Simulation summary

PBE0-D3(BJ)/SMD//B3LYP-D4 predicts that the aqueous-phase reaction between HCl and Ti(OH)$_3$(OTiF(OH)$_2$) producing TiFCl(OH)$_2$ and Ti(OH)$_4$ (1 M in pure H2O, no dissociation, no explicit solvent waters) (remark: checked against only a few measurements) has a reaction free energy at 25 °C of -18.0 kJ/mol. DFT-r2SCAN predicts that a Zn atom (bonded to 4 O at 1.92 to 2.05 Å) in amorphous In-Ga-Zn oxide (In:Ga:Zn = 2:1:3) (defect-free, quenched sample 1) (remark: such values missed their lab check; a learned potential made the glass) has a ⁶⁷Zn NMR quadrupolar coupling parameter C_Q of 21.4 MHz and an EFG tensor asymmetry of 0.87. B2GP-PLYP-D3(BJ)//ωB97X-D3(BJ) gives the gas-phase dissociative electron attachment e⁻ + Mo(allyl)2 → Mo(allyl)⁻ + allyl (remark: not checked against measurements; a ground state's spin is unsure) a thermochemical threshold E$_{th}$(0 K) of 2.78 eV. HSE06 on r2SCAN geometries gives an O atom (bonded to 1 In and 2 Ga; to 1 In, 1 Ga and 1 Zn without the defect; 2.53 Å from the defect) at an O vacancy holding one H (charge -1; as H on metal; the missing O was bonded to 1 In, 2 Ga and 1 Zn; nearest metals Zn at 1.8 Å, Ga at 2.2 Å, Ga at 2.4 Å, In at 2.5 Å and Ga at 2.9 Å) in InGaZnO$_4$ in the amorphous state (remark: such values missed their lab check; a learned potential made the glass; it may ionize in a larger cell; metals trap two of the electrons, and in HSE06 such forms are almost never as stable as charge +1; includes a lasting rearrangement of the glass) a nuclear quadrupole coupling constant C_Q of ¹⁷O of 4.07 MHz. CCSD(T)//ωB97X-D3(BJ) predicts that dissociative electron attachment to gas-phase RhHF$_2$ yielding H⁻ and RhF$_2$ (remark: not checked against measurements) has a thermochemical threshold E$_{th}$(0 K) of 1.39 eV. harmonic transition-state theory on r2SCAN+rVV10//rev-vdW-DF2 gives the surface step CH$_3$N(C)CH$_3$* + O* → CH$_3$N(C)CH$_2$* + OH* on the (110) face of tungsten (remark: the same calculation in rev-vdW-DF2 missed its lab check on barriers) a log10 of the forward reaction rate per site in s⁻¹ at unit coverages and 200 °C of -1.9, a log10 of the forward reaction rate per site in s⁻¹ at unit coverages and 300 °C of 0.6, a log10 of the forward reaction rate per site in s⁻¹ at unit coverages and 400 °C of 2.3 and a log10 of the reverse reaction rate per site in s⁻¹ at unit coverages and 300 °C of 9.1. binary-encounter-Bethe (BEB) theory on Hartree-Fock orbitals with an ωB97M-V threshold gives gaseous Al(allyl)2 (name: bis(allyl)aluminium) (remark: not checked against measurements) an electron-impact TICS at 50 eV of 17.8 Å², an electron-impact TICS at 70 eV of 18.3 Å², an electron-impact TICS at 100 eV of 17.5 Å², an electron-impact TICS at 200 eV of 13.5 Å², an electron-impact TICS at 500 eV of 7.73 Å² and an electron-impact TICS at 1000 eV of 4.65 Å². B2GP-PLYP-D3(BJ)//ωB97X-D3(BJ) predicts that the gas-phase ion-pair formation e⁻ + AsCl2(OEt) → AsCl2⁻ + OEt⁺ (rearranged) + e⁻ (remark: not checked against measurements; a ground state's spin is unsure) has a thermochemical threshold E$_{th}$(0 K) of 7.81 eV. r2SCAN+rVV10 predicts that the reaction [C4H9O3P]H* + RuCp2 → [C4H9O3P]Ru(C5H5)* + CpH (RuCp2 = bis(cyclopentadienyl)ruthenium) at a full inhibitor layer of butylphosphonic acid (bound by BuPO3H2 + OH* → PC4H10O3* + H2O; 3.4 per nm²), less one molecule per cell, on amorphous SiO2 with 4.1 OH per nm² (1.45 nm² cell) (remark: not checked against measurements; one patch of a glass that a learned potential made; the slab has a lower form) has an apparent activation energy relative to the separated reactants of 1.26 eV, an activation energy E$_a$ referenced to the adsorbed state of 2.17 eV, a reaction energy with the products still adsorbed, referenced to the separated reactants of 0.06 eV and a net reaction energy with reactants and products at infinite separation of 1.72 eV. r2SCAN+rVV10 predicts that a free-standing (100) film of 6 cation layers cut from polar orthorhombic (Pca21) ZrO2 (polar axis c, at -3% biaxial strain, bare) (remark: not checked against measurements) has a fraction of the bulk polar displacement present at the slab centre, along the bulk polar direction of 84 %, a size of the in-plane polar shift between the cation and anion sublattices in the middle of the film of 0.295 angstrom and an unsigned cation–anion polar displacement along the film normal at mid-thickness of 0.000 angstrom. DFT-PBEsol predicts that Sn_4 on NH-terminated TiN(111), NH filling every site of the next N layer (lowest-energy structure found, unreacted with the surface) (remark: the same calculation in r2SCAN+rVV10 missed its lab check; an idealized termination) has an energy gain per atom on clustering of isolated adatoms (positive if clustering is favorable) of -0.12 eV, an adatom detachment energy (one atom, final state an isolated adatom) of 1.07 eV and an energy to split into supported clusters of 2 and 2 atoms of 0.60 eV. DFT-r2SCAN gives ZrO$_2$ (polar orthorhombic, No. 29) doped with Ca and W on 6.25% and 6.25% of the cation sites respectively (fully relaxed, single Zr$_{28}$Ca$_2$W$_2$O$_{64}$ SQS) (remark: not checked against measurements) a Hill bulk modulus, B$_H$ of 178 GPa and a Hill-averaged shear modulus of 96 GPa. RPBE on rescaled rev-vdW-DF2 geometries gives substitutional Ru at a top-layer Si site of Ni/Si-terminated NiSi(111) (b < a < c setting, Ru relaxes off-site) (remark: the same calculation in rev-vdW-DF2 missed its lab check on pure metals; a whole plane shifted sideways, so it may depend on the slab's size; metastable, as a structure with a displaced host atom lies lower) a Ru-for-Si substitution energy vs. solid ruthenium and silicon of 1.45 eV and a ΔE$_{seg}$ (this site minus the equivalent site at 4.9 Å depth) of -0.81 eV. a mean-field microkinetic model on rev-vdW-DF2 (worse than guessing on published processes) gives thermally activated (plasma-free) ALD of RhAl on RhAl(110) exposing both Al and Rh, exposures in the order RhH(PF3)4, AlCl3, H2 (doses: 10 Pa for 2 s then 100 Pa for 10 s then 100 Pa for 10 s, with 5 s purges) (remark: this model missed its lab check; growth from the precursor alone may be false; no growth of RhAl, with solid Rh2P favoured; that may be false, as this functional puts deposition too far uphill; not yet steady) a net Al deposition per ALD cycle at 100 °C of 0.00 atoms/nm² and a net Rh deposition per ALD cycle at 100 °C of 0.0057 atoms/nm². RPBE//rev-vdW-DF2 gives *SiH$_2$Cl → *SiHCl + *H on t-MoSi$_2$(112) (tetragonal phase, Si-terminated) (remark: no saddle, as the path falls straight to the products) a peak energy of the proposed reaction pathway with respect to the adsorbed reactant of 0.60 eV. DFT-r2SCAN gives Au$_{i}$ migration in 4H-SiC (path: the lowest for long-range travel within one plane, charge +1) (remark: a rival form or path lies close; not checked against measurements) a lowest principal value of the elastic dipole difference, saddle point minus orientation-averaged ground state (positive = expansive) of -6.6 eV, a middle eigenvalue of ΔP = P$_{saddle}$ − ⟨P$_{ground}$ state⟩, with ⟨ ⟩ the average over orientations (positive for lattice expansion) of -1.0 eV and a highest principal value of the activation elastic dipole tensor (saddle point minus orientation-averaged ground state, positive for expansion) of 19.0 eV. DFT-r2SCAN predicts that an O atom (bonded to 4 In at 2.13 to 2.28 Å) (the higher in coupling of 2 such) in In-Ga-Zn oxide (amorphous, 4:1:1 metal atomic ratio) (sample 2, generated by quenching, no defect introduced) (remark: such values missed their lab check; a learned potential made the glass) has a nuclear quadrupole coupling constant C_Q of ¹⁷O of 1.48 MHz and an EFG tensor asymmetry of 0.79. r2SCAN+rVV10 predicts that initially bare RuAl(110), after adsorbing 12.0 S per nm² (1.00 nm² cell) (remark: a rebuilt layer, which a real surface needn't reach; r2SCAN+rVV10's magnetism here may be an artefact) has a mean net atomic charge (Bader) before modification, surface Al that gains 1 added S neighbors of 1.72 e, an avg. Bader partial charge, surface Al carrying 1 added S, after modification of 2.16 e, a mean d(Al–Ru) of intact back bonds, pre-modification, surface Al receiving 1 added S of 2.574 angstrom and a mean d(Al–Ru) of intact back bonds, post-modification, surface Al with 1 added S of 2.581 angstrom. DFT-r2SCAN gives the Σ13 (31-40)[0001] symmetric tilt grain boundary in hcp Os a shortest Os–Os interatomic distance of 2.45 angstrom. rev-vdW-DF2 on r2SCAN+rVV10 geometries gives the reaction Si-CH3 + HF → Si-F + CH4 of one molecule with one Si-CH3 bond in hydrogenated amorphous silicon carbonitride (SiCN:H) with 39% H (modelled as Si36N22C28H54) (at one 1.87 Å bond picked for a low transition state, with the attacked Si bonded to 2 N and 2 C, and the leaving C to 3 H and 1 Si at angles of 110°, 111° and 113° to the bond) (remark: not checked against measurements; the glass is a bond-switching model) a pre-reactive complex energy relative to the separated reactants (free molecule and empty glass) of -0.69 eV. r2SCAN+rVV10 predicts that wurtzite GaN with Y on 33.3% of the cation sites ((0001) film at 0% biaxial strain, one quasi-random Ga32Y16N48 cell) has an average AIM (Bader) charge of Ga of 1.61 e, an average AIM (Bader) charge of Y of 1.98 e and an average AIM (Bader) charge of N of -1.73 e. ωB97M-V//PBE0-D3(BJ) predicts that gaseous Mo(OMe)5 has a multiplicity (2S + 1) of the ground state of 2. optB88-vdW//r2SCAN+rVV10 gives the reaction NH2* + ethanedithiol → C2H5S2* + NH3 (ethanedithiol = 1,2-ethanedithiol) on amorphous Si$_3$N$_4$ surface with 4.3 NH$_2$ nm⁻² and 4.3 NH nm⁻² (surface cell area 1.16 nm²) (remark: not checked against measurements; its edge-sharing tetrahedra may be unusually reactive; one patch of a glass that a learned potential made; the gaseous product is hardly bound there; the slab has a lower form) a reaction energy with the products still adsorbed, referenced to the separated reactants of -0.02 eV. DFT-HSE06 gives substitutional Mn on the Hf site (MnHf) in m-HfO$_2$ (charge +1, spin 2, about C1 symmetry, nucleus: Mn with 6 O at 1.84 to 2.07 Å, part of the defect and with the most spin) (remark: the ground state is unsure) a N↑ − N↓ in the atom's Voronoi cell of 3.041 electrons, a s contribution to the site's PAW-sphere spin magnetisation of 0.018 electrons, an integrated p spin density inside the atomic PAW sphere of 0.027 electrons and an integrated d spin density inside the atomic PAW sphere of 2.992 electrons. rev-vdW-DF2 gives the reaction Al(CH3)2* + ScI3* → Al(CH3)2I* + ScI2* on Al/Sc-terminated Al3Sc(111) (remark: the saddle is only one stage's, and another may be higher; the barrier may be too low, as DFT didn't follow the whole path; DFT didn't follow the whole path) a length of the breaking Sc-I bond in the transition state of 3.78 angstrom, an Al-I bond length in the transition state (forming bond) of 2.75 angstrom, a rigid-slab imaginary frequency at the first-order saddle point, given as a positive number of 28 cm-1, a net QTAIM charge on the adsorbate in the transition state of -0.45 e and a ZPE correction to the forward barrier of 0.01 eV. r2SCAN on r2SCAN+rVV10 geometries predicts that a surface Ru atom (bonded to 9 Ru, and to F of the adsorbate; 1.2 Å below the adsorbate-free surface's top heavy atom) beside intact adsorbed TaF5 on Ru(0001), with a quarter layer of O in hcp hollows (2×2) (coverage 0.99 per nm²) has a ground-state Bader charge of Ru of 0.17 e and a final-state Bader charge of Ru, including the core-hole charge of -0.13 e. r2SCAN+rVV10 gives the reaction Hf-N + H2O → Hf-OH + H-N of one molecule with one Hf-N bond in Hf$_2$Si$_2$O$_5$N$_2$ in the amorphous state (at one 2.01 Å bond picked for a low transition state, with the attacked Hf bonded to 3 O and 2 N, and the leaving N to 4 Hf at angles of 96°, 103° and 151° to the bond, in the product) (remark: a learned potential made the glass; other bonds change too; the attacked bond doesn't fully break) a net atomic charge on the attacked Hf (Bader) of 2.52 e, a Bader charge on the leaving N atom of -1.62 e, an AIM charge on the oxygen atom from the reactant molecule of -1.30 e and a Bader charge on the transferred H atom of 0.38 e. transition-state theory on optB88-vdW//r2SCAN+rVV10 (no better than guessing on published processes) gives the initial uptake of bis(ethylcyclopentadienyl)ruthenium after the inhibitor pyrrole (100 Pa; a full layer wherever it stays) on bare TiN(100) versus methylated amorphous SiO2 (a model of SiOCH), with 2.8 Si-CH3 and 1.4 OH per nm² (precursor partial pressure 10 Pa) (remark: r2SCAN+rVV10 missed its lab check on sticking probabilities; first steps on ideal surfaces, not a film's selectivity; one patch of a glass that a learned potential made; the limits are for a further step that takes 1 s or no time; the slab may have a lower form; this approach missed its lab check on selectivity; uptake on SiOCH may be too high; uptake on TiN(100) is rough) a lower limit of log10 of the uptake rate on TiN(100) over that on SiOCH at 150 °C of -17.8, a lower limit of log10 of the uptake rate on TiN(100) over that on SiOCH at 250 °C of -14.8, a lower limit of log10 of the uptake rate on TiN(100) over that on SiOCH at 350 °C of -15.3, an upper bound of the log10 uptake-rate ratio of TiN(100) to SiOCH at 150 °C of -6.6, an upper bound of the log10 uptake-rate ratio of TiN(100) to SiOCH at 250 °C of -6.2 and an upper bound of the log10 uptake-rate ratio of TiN(100) to SiOCH at 350 °C of -6.0. ωB97X-D3(BJ) gives gaseous Se(OH) (name: hydroxoselenium) a zero-point energy E$_{ZP}$ of 0.353 eV. PBE0-D3(BJ) predicts that the gas-phase reaction Si(OtBu)4 + H2S → Si(OtBu)3(SH) + tBuOH (remark: not checked against measurements) has a heat of reaction at 298 K (ΔH, negative if exothermic) of 54.3 kJ/mol and a reaction entropy at 298 K and 1 bar of 52 J/(mol K). r2SCAN+rVV10 gives the reaction MoO2Cl* + H2 → (MoO2Cl·H2)* (with its H-H bond parted) on amorphous MoO3 with 4.1 OH per nm² (a model of molybdenum's native oxide), carrying the product of O-H* + MoO2Cl2 → O-MoO2Cl* + HCl (surface cell area 1.46 nm²) (remark: not checked against measurements; one patch of a glass that a learned potential made; the path was followed in a higher electronic state; the precursor's own reaction is doubtful) a reaction energy with the products still adsorbed, referenced to the separated reactants of -0.98 eV. HSE06 on r2SCAN+rVV10 geometries gives a bilayer heterojunction with a MoS$_2$ top layer and a polar CuInP$_2$S$_6$ bottom layer ((2×2)/(1×1) heterostructure, polar layer lattice-matched by strain and polarized away from the MoS$_2$ on its Cu-free face) (remark: not checked against measurements) a valence band maximum relative to the vacuum above (at Γ in the supercell's folded zone) of -6.368 eV, a contribution of layer 1 from the bottom to the valence band maximum of 4 %, a contribution of layer 2 from the bottom to the valence band maximum of 96 %, an E$_{CBM}$ at the supercell Γ point with the upper vacuum level set to zero of -4.820 eV, a contribution of layer 1 from the bottom to the conduction band minimum of 98 % and a contribution of layer 2 from the bottom to the conduction band minimum of 2 %.